Calculated properties

Ti2CrRh in P4/mmm, No. 123; r2SCAN+rVV10; formation energy -0.44 eV per atom